reaction MoCp(CO)2(NO)* + H* → Mo(CO)2(NO)* + CpH* on Mo(111)
functional: harmonic transition-state theory on RPBE//rev-vdW-DF2
remark: the saddle is only one stage's, and another may be higher; DFT didn't follow the whole path
log10 of the reverse rate coefficient in s⁻¹ per surface site at 300 °C, for unit coverages of the reacting species: 2.1